With HSE, we obtain for Ga4Se4TeS (C2/m) (on the lattice of Sb4Se4TeS) a theoretical electronic band gap of 0.00 eV.

With GGA-PBEsol, we obtain for ordered HgS<sub>0.25</sub>Te<sub>0.75</sub> (#215) a K<sub>0</sub> of 45 GPa.

Calculations on Li3NbS2Se2 (Cmm2) with GGA-PBEsol (remark: without LO-TO splitting) yield a highest phonon wavenumber at q = 0 (without LO–TO splitting) of 478 cm-1.

Calculations on Al<sub>5</sub>Cr<sub>2</sub>V<sub>2</sub> (#71) (+2% (001) biaxial strain, out-of-plane dimension fixed) with PET-OMat-S (machine-learned potential) yield an E(ε) − E(0) of 8.142 meV atom⁻¹ and an average of the two in-plane principal stresses (tension taken as positive) of 4.014 GPa.